DFT results

## TiS2, 2D slab
MACE-MPA-0 (machine-learned potential) results
average in-plane Young's modulus of the sheet: 85.04 N/m

## ZrS2, 2D slab
r2SCAN results
average in-plane Young's modulus of the sheet: 79.12 N/m

## ZnI2, 2D slab
r2SCAN results
average in-plane Young's modulus of the sheet: 25.00 N/m

## WSeTe, sheet
PET-OMat-S (machine-learned potential) results
average in-plane Young's modulus of the sheet: 90.71 N/m